HSE06+D3 predicts that Hf₂SnS₅Se (P3m1, no. 156) (+1.5% biaxial strain in the (0001) plane) has a lattice constant a of 3.702 Å, a lattice constant c of 18.16 Å, a density of 5.511 g/cm³, a mean distance to the nearest neighbour of 2.568 Å, a shortest distance from Se to its first shell of neighbours of 2.665 Å and a longest distance from Se to its first shell of neighbours of 2.665 Å.

DFT-PBEsol gives WCo4Ti5 (P4/mmm) (remark: doubtful: two programs disagree under PBEsol) a refractive index at 589 nm of 3.846, an extinction coefficient at 589 nm of 3.464 and an extinction coefficient at 193 nm of 2.426.